First-principles data

A complex of a Zn dopant on a Ga site and an In dopant on a Ga site in GaN (charge 0, spin 1/2, about Cs symmetry, nucleus: Ga with 4 N at 1.91 to 1.95 Å, 3.8 Å from the atom with the most spin, mean of 2 alike) was studied in PBEsol on HSE06 geometries, where its nuclear quadrupole coupling constant (NQCC) of gallium-69 equals -8.26 MHz and its local spin population from Voronoi analysis equals 0.000 electrons.